## gas-phase reaction SiCl3(CH2CH2CH3) + SiH3NHSiH3 → SiCl2(N(SiH3)2)(CH2CH2CH3) + HCl, second reactant: a molecular model of an imide bridge; surface modeled: silicon nitride
ωB97M-V//ωB97X-D3(BJ) results
remark: not checked against measurements; part of the path wasn't followed, so the barrier may be higher
activation enthalpy at 298 K (from separated reactants, singlet path): 68.1 kJ/mol

## the gas-phase addition WOF4 + CH3OH → W(CH3O)(OH)F4
PBE0-D3(BJ)//ωB97X-D3(BJ) (ωB97X-V for some structures) results
remark: not checked against measurements
activation enthalpy at 298 K (from separated reactants, singlet path): 39.5 kJ/mol

## the gas-phase abstraction PtCl2(CO)2 + H → PtCl(CO)2 + HCl
ωB97M-V//ωB97X-D3(BJ) results
remark: this method missed its lab check on activation energies; strong spin-orbit coupling is left out
activation enthalpy at 298 K (from separated reactants, doublet path): -50.0 kJ/mol

## gas-phase reaction AlHMe2 + H2O → AlHMe(OH) + CH4
r2SCAN-D4//PBE0-D3(BJ) results
remark: not checked against measurements; the reactants first form a complex; the barrier from the reactants' complex may be much higher
activation enthalpy at 298 K (one step, from separated reactants): -32.6 kJ/mol